{"compound": "Sr-site-substituted SrTiO3 in the perovskite structure (1 Ba per 8 f.u.)", "system": "stress-free, space group R3m, pseudocubic axes a ≤ b ≤ c", "method": "r²SCAN+rVV10", "remark": "not checked against measurements", "lattice constant a [Å]": 3.911, "lattice constant b [Å]": 3.911, "lattice constant c [Å]": 3.911, "volume per formula unit [Å³]": 59.82, "mean bond angle at the anions that join octahedra [degrees]": 176.3}
{"compound": "the reaction TiCpCl3* + AlCl3* → TiCpCl2* + AlCl4* on Al-terminated Al3Ti(110)", "method": "rev-vdW-DF2", "remark": "this method missed its lab check; a lower path, on which other bonds change too, may exist", "activation barrier from the separately adsorbed reactants [eV]": 0.50}
{"compound": "monoclinic HfO2", "system": "Mn-for-Hf substitution (Mn_{Hf}), charge -2, spin 5/2, about C1 symmetry, nucleus: Mn with 7 O at 2.09 to 2.44 Å, part of the defect and with the most spin", "method": "HSE06", "net spin on the atom (in its Voronoi cell) [electrons]": 4.660, "net s spin on the atom (in its PAW sphere) [electrons]": 0.018, "net p spin on the atom (in its PAW sphere) [electrons]": 0.021, "net d spin on the atom (in its PAW sphere) [electrons]": 4.544}
{"compound": "cyclo[CH(SiH)CHCHCHCH](ads) → C5H5(ads) + SiH(ads) over Si-terminated Mo3Si (110)", "method": "optB88-vdW//rev-vdW-DF2", "remark": "the same calculation in rev-vdW-DF2 missed its lab check", "activation barrier from the adsorbed reactant [eV]": 0.48}
{"compound": "gaseous TiCp(NMe2)⁻", "system": "quartet, anion of: (cyclopentadienyl)(dimethylamido)titanium", "method": "ωB97X-D3(BJ)", "remark": "a ground state's spin is unsure; more diffuse functions might bind the anion more", "zero-point energy [eV]": 4.414}
{"compound": "InGaZnO4 (amorphous, bare surface)", "system": "N atom (bonded to 2 C and Sn) of intact adsorbed Sn(NMe2)4, coverage 0.86 per nm²", "method": "HSE06 ΔSCF on r²SCAN+rVV10 geometries", "remark": "its lab check passed, but had no case like this; one small patch, and a learned potential made the glass", "core-level N 1s binding energy (from the vacuum level of the adsorbate-free surface, calibrated to one measured line) [eV]": 403.73}
{"compound": "supported Re_3 cluster on a single layer of WSe2", "system": "lowest form found, unreacted with the surface", "method": "PBEsol", "remark": "the same calculation in r2SCAN+rVV10 missed its lab check; rests on an intact structure that is metastable against reacting with the surface", "binding energy per atom against isolated adatoms (positive if bound) [eV]": 2.66, "energy to detach one atom as an isolated adatom [eV]": 4.13, "energy per atom relative to the bulk metal [eV]": 4.61, "binding energy per atom against free atoms (positive if bound) [eV]": 4.18}
{"compound": "electron-impact fragmentation of InF2Br gas into the cation InFBr⁺ and the atomic anion F⁻", "method": "B2GP-PLYP-D3(BJ)//ωB97X-D3(BJ)", "remark": "not checked against measurements", "thermochemical threshold energy at 0 K [eV]": 9.34}
{"compound": "surface reaction Rh(C2H5)(PF3)2_ads → Rh(C2H4)(PF3)2_ads + H_ads on RhAl(110), Al/Rh termination", "method": "RPBE//rev-vdW-DF2", "remark": "this method puts whole depositions too far uphill", "reaction energy (each species adsorbed separately) [eV]": -0.27}
{"compound": "the third transition state in the aqueous cleavage of the Si-Si bond of SiF-Si at a corner of a ten-atom cage cut from silicon and capped with H, as on a (111) face (a cluster model of silicon) by HF2⁻", "system": "3 further explicit waters, etchant at 1 mol/L, associative path; at this point: 2 H transfers", "method": "ωB97M-V/SMD//B3LYP-D4", "Si-Si Wiberg bond order (bond to the leaving group)": 0.03, "intrinsic atomic orbital charge on the central Si [e]": 1.15, "intrinsic atomic orbital charge on the leaving Si [e]": -0.04}
{"compound": "a Si dangling bond (backed by two Si and one O) near the interface of HfO2/SiO2 on Si(001) (model 2)", "system": "0.5 Å into the Si from interface 1, the upper (001) face of Si against SiO2, total charge 0, reaction: Si• + H2 → Si-H + H", "method": "LC-ωPBE", "remark": "one path at one site in one model; the released atom ends up bonded, not free; the same calculation in HSE06 missed its lab check", "energy of the initial state relative to the neutral dangling bond alone and H2 in the gas [eV]": 0.00, "energy of the transition state relative to the neutral dangling bond alone and H2 in the gas [eV]": 1.17, "energy of the final state relative to the neutral dangling bond alone and H2 in the gas [eV]": -1.09, "reaction energy from separated reactants to separated products [eV]": 0.78}
{"compound": "CH2C(O)CH2O(a) → CH2C(O)CHO(a) + H(a) on the Cu(111) facet", "method": "RPBE//rev-vdW-DF2", "remark": "not checked against measurements", "reaction energy (each species adsorbed separately) [eV]": 0.06}
{"compound": "gaseous IrClBr2⁺", "system": "quartet, cation of: dibromochloroiridium", "method": "B2GP-PLYP-D3(BJ)//ωB97X-D3(BJ)", "remark": "a ground state's spin is unsure", "electronic energy of the doublet relative to the quartet [eV]": -0.04}
{"compound": "NiSi", "space_group": "Pnma, #62", "system": "MnP-type structure, axes b < a < c, in biaxial tension in (010), equal strains in the plane, free along its normal", "method": "r2SCAN", "in-plane normal stress (along [100], at the highest stress, positive in tension) [GPa]": 3.18, "in-plane normal stress (perpendicular to [100] in the plane, at the highest stress, positive in tension) [GPa]": 2.99, "shortest Ni-Ni distance (among the unstrained crystal's neighbours, at the highest stress) [Å]": 2.7, "longest Ni-Ni distance (among the unstrained crystal's neighbours, at the highest stress) [Å]": 2.71, "shortest Ni-Si distance (among the unstrained crystal's neighbours, at the highest stress) [Å]": 2.28, "longest Ni-Si distance (among the unstrained crystal's neighbours, at the highest stress) [Å]": 2.39}
{"compound": "Hf0.5Zr0.5O2 doped with 12.5% Nb (cation-site basis) in the polar orthorhombic Pca2_1 phase, with 3.12% cation vacancies (cation-site basis) as charge compensation", "system": "stress-free, one quasi-random Zr14Hf13Nb4O64 cell, single domain, axis 1 the long one and 3 along the polarization as counted from fluorite", "method": "HSE06", "remark": "not checked against measurements", "elastic constant C44 [GPa]": 81, "elastic constant C55 [GPa]": 71, "elastic constant C66 [GPa]": 113}
{"compound": "α-cristobalite SiO2(101) surface with 4.9 single silanol groups per nm²", "system": "band of the bend of OH bonded to Hf and Si (the lower in wavenumber of 2 such; one mode per cell) at the reacting site before the step Hf-O-H* + SiCl4 → Hf-O-SiCl3* + HCl (earlier: HfCl4 binds at O-H and loses Cl as HCl, then H2O replaces the grafted group's Cl with OH, releasing HCl (three times)), 1.6 nm² cell", "method": "PBEsol", "remark": "such values missed their lab check in r2SCAN+rVV10; less sure, as it couples to atoms that were held", "harmonic wavenumber [cm-1]": 546}
{"compound": "gas-phase reaction PtF → Pt + F", "method": "a collision-limit estimate on ωB97M(2)//PBE0-D3(BJ)", "remark": "not checked against measurements; spin-orbit coupling is treated only roughly; a ground state's spin is unsure", "log10 of an upper bound on the high-pressure rate constant in s⁻¹ (200 °C)": -18.0, "log10 of an upper bound on the high-pressure rate constant in s⁻¹ (300 °C)": -12.2, "log10 of an upper bound on the high-pressure rate constant in s⁻¹ (400 °C)": -8.1}
{"compound": "hydroxylated monoclinic ZrO2(-111) with 4.5 bridging OH nm⁻²", "system": "reaction O-[C4H12NSi]* + Ru(EtCp)2 → O-Ru(EtCp)* + [C4H12NSi]EtCp* (Ru(EtCp)2 = bis(ethylcyclopentadienyl)ruthenium) at a full inhibitor layer of bis(dimethylamino)dimethylsilane (bound by SiMe2(NMe2)2 + H* → SiC4H12N* + C2H7N; 2.3 per nm²), less one molecule per cell,, 1.33 nm² cell, gas at 10 Pa", "method": "transition-state theory on r²SCAN+rVV10", "remark": "not checked against measurements; from a constrained structure, not a true saddle; the final products' energy is unknown; with estimated vibrations", "log10 of the net rate per site in s⁻¹, ignoring competing reactions (150 °C)": -70.0, "log10 of the net rate per site in s⁻¹, ignoring competing reactions (250 °C)": -57.0, "log10 of the net rate per site in s⁻¹, ignoring competing reactions (350 °C)": -48.1}
{"compound": "gas-phase dissociative electron attachment e⁻ + BMe3(NMe3) → BMe2(NMe3) + CH3⁻", "method": "PBE0-D3(BJ)//ωB97X-D3(BJ)", "remark": "not checked against measurements", "thermochemical threshold energy at 0 K [eV]": 3.94}
{"compound": "Si-terminated bare CoSi2(111) surface (outermost trilayer Si-Co-Si)", "system": "Si atom (bonded to 3 C and N) of intact adsorbed SiMe3(NMe2), coverage 0.91 per nm²", "method": "r²SCAN+rVV10", "shortest bond length Si-C [Å]": 1.85, "longest bond length Si-C [Å]": 1.88, "bond length Si-N [Å]": 1.86, "height above the adsorbate-free surface's top heavy atom [Å]": 3.4}
{"compound": "formation of CH3C(C)CHC* and adsorbed atomic carbon from CH3C(C)CHCC* on ruthenium (0001) precovered with O at an areal density of 11.8 at./nm²", "system": "1.02 nm² cell", "method": "harmonic transition-state theory on RPBE//rev-vdW-DF2", "log10 of the forward rate constant in s⁻¹ (200 °C)": -6.6, "log10 of the forward rate constant in s⁻¹ (300 °C)": -3.2, "log10 of the forward rate constant in s⁻¹ (400 °C)": -0.8, "log10 of the backward rate constant in s⁻¹ (300 °C, per site at unit coverages)": 2.6}
{"compound": "rutile SnO2", "space_group": "P42/mnm", "system": "Ca on Sn's site, charge -2, no free-carrier scattering, 1e20 defects/cm³, averaged over directions", "method": "PBEsol (partly with r²SCAN force constants) + T-matrix and Boltzmann transport", "remark": "the same calculation in r2SCAN missed its lab check on dopants that give free carriers", "lattice thermal conductivity at 300 K (with only the defect's mass change) [W/(m K)]": 34.0}
{"compound": "first transition state in the aqueous oxidation of the Si-Ge bond of SiF3-GeH3 (a cluster model of SiGe) by peracetic acid", "system": "3 further explicit waters, etchant at 1 mol/L, multistep oxidation; at this point: Si-O forms and H transfer", "method": "ωB97M-V/SMD//B3LYP-D4", "Si-Ge Wiberg bond order (bond to the leaving group)": 0.91, "intrinsic atomic orbital charge on the central Si [e]": 1.66, "intrinsic atomic orbital charge on the leaving Ge [e]": 0.17, "Si-O Wiberg bond order (forming bond)": 0.28}
{"compound": "wurtzite-type Al0.75Sc0.25N with calcium substituted on 8.33% and titanium on 8.33% of the cation sites", "system": "stress-free, one quasi-random Al28Sc12Ti4Ca4N48 cell", "method": "r²SCAN+rVV10", "remark": "this method missed its lab check", "electromechanical coupling kt² [%]": 18.1}
{"compound": "fluorinated beta-Ga2O3(010), 11.6 F/nm²", "system": "ligand transfer F* + HI → I* + HF, which hands I to a top Ga atom (originally bonded to 3 F and 2 O), 1.37 nm² cell", "method": "r²SCAN+rVV10", "remark": "this method missed its lab check on barriers; a higher saddle may lie on the way; the ligand ends on another atom; the saddle covers only a later part of the step; the saddle may be that of another motion; the surface is metastable, as it has a lower form", "overall barrier (largest rise from any state to a later one, desorption included) [eV]": 0.79}
{"compound": "CuAu-ordered GaAlAs2", "space_group": "P-4m2, #115", "system": "Mo interstitial (Mo_{i}), an ordered alloy", "method": "r²SCAN with HSE06 band edges", "remark": "a lower state may be missing; such peaks were too low in GaN", "emission peak if radiative (electron capture at charge +1) [eV]": 0.85}
{"compound": "amorphous In-Zn oxide (In:Zn = 1:3)", "system": "O atom (neighbours Zn at 1.92 Å (which has 4 O), Zn at 2.02 Å (4 O), Zn at 2.04 Å (4 O), In at 2.16 Å (5 O); 2.46 Å from the defect) at interstitial H (charge 0; as H on metal; nearest metals Zn at 1.8 Å, Zn at 1.8 Å, Zn at 2.4 Å, Zn at 3.0 Å and Zn at 3.1 Å)", "method": "r2SCAN", "remark": "a learned potential made the glass; the structure isn't a minimum in HSE06; this form is never the stable one in HSE06", "net s spin on the atom (in its PAW sphere) [electrons]": 0.003, "net p spin on the atom (in its PAW sphere) [electrons]": 0.090}
{"compound": "a 6-atom Sb cluster on a free monolayer of MoS2, with one top S in 16 missing", "system": "unreacted with the surface", "method": "PBEsol", "remark": "the same calculation in r2SCAN+rVV10 missed its lab check; only one of the forms has an atom in the vacancy; the flat form isn't level", "energy of the heaped or upright form less the flat-lying form [eV]": -3.72}
{"compound": "F_W in W(110) (site depth 4.4 Å)", "system": "F relaxes off the site", "method": "r²SCAN+rVV10 on rescaled rev-vdW-DF2 geometries", "remark": "the same calculation in rev-vdW-DF2 missed its lab check on pure metals", "substitution energy (F taken from gaseous HF minus ½ H2, W returned to solid W) [eV]": 4.92}
{"compound": "Ta(CH3)2Cl* on Si-terminated TaSi2(10-12)", "method": "rev-vdW-DF2", "remark": "this method missed its lab check; the surface itself rearranges", "formation energy (against Ta(s), CH4(g), HCl(g) and H2(g)) [eV]": -0.55}
{"compound": "cubic Y2O3", "space_group": "Ia-3", "system": "Ir on Y's site, on the 8a site with 6 O neighbours at a mean 2.28 Å", "method": "HSE06", "remark": "spin-orbit coupling matters here, and is left out; less sure for a partly filled d or f shell; the host's gap may be too narrow", "transition level above valence band (+3/+2) [eV]": 0.81, "transition level below conduction band (+3/+2) [eV]": 4.84, "transition level above valence band (+2/+1) [eV]": 1.64, "transition level below conduction band (+2/+1) [eV]": 4.02, "transition level above valence band (+1/0) [eV]": 2.58, "transition level below conduction band (+1/0) [eV]": 3.08}
{"compound": "bare, unpassivated (110) RuAl", "system": "C atom (in CO; bonded to O, and to Ru of the surface) of reacted W(CO)6 (split into C4O4W (on Al and Ru) and 2 × CO (on Ru)), coverage 1.00 per nm²", "method": "PBEsol ΔSCF on r²SCAN+rVV10 geometries", "remark": "its lab check passed, but had no case like this; other products may be lower", "core-level C 1s binding energy (from the Fermi level, calibrated to one measured line) [eV]": 285.67}